crystal  symmetry  theory  remark  formation energy per atom [eV per atom]
TiWN  P3m1  GGA-PBEsol  -  -0.9
In2BiSbTe4  C2/m  LDA  doubtful: it includes the strain energy of another functional's geometry  -0.2
Ga3Ge2  P4/mbm  GGA-PBE  -  0.2
Mg3Zn5O8  Pm  GGA-PBEsol  doubtful: it includes the strain energy of another functional's geometry  -1.9